{"formula": "(11-20) trigonal Br6MgRbSb surface", "sg": "#149", "case": "film 7.1 angstroms in thickness", "xc": "r²SCAN", "computed min. direct gap [eV]": 3.406}
{"formula": "CsThS2F", "sg": "P21/m", "case": "(010) surface, 8.4 Å film", "xc": "HSE", "computed min. direct gap [eV]": 3.465}